Task: estimate the CAM-B3LYP result for Tl6SeI4 [P4/mnc] (on the r2SCAN+rVV10 structure).
Answer: theoretical band gap E$_g$ 4.24 eV
In the lab, Tl6SeI4 (P4/mnc) shows a band gap of 1.86 eV.

Q: What does rev-vdW-DF2 give for LuCoC$_2$ [Amm2, #38]?
A: The total magnetic moment per atom is 0.00 μB per atom.